{"compound": "Mo(110) slab with a p(2×1) array of O adatoms in threefold-coordinated hollows (½ monolayer)", "system": "surface Mo atom (bonded to O and 10 Mo, and to C of the adsorbate; 1.1 Å below the adsorbate-free surface's top heavy atom) beside intact adsorbed tricarbonyl(1,3-cyclohexadiene)ruthenium, at a coverage of 0.89/nm²", "method": "r2SCAN+rVV10", "remark": "a bond of the surface opens", "bond length Mo-O [Å]": 2.08, "shortest bond length Mo-Mo [Å]": 2.60, "longest bond length Mo-Mo [Å]": 3.22, "bond length Mo-C (to the adsorbate) [Å]": 2.13}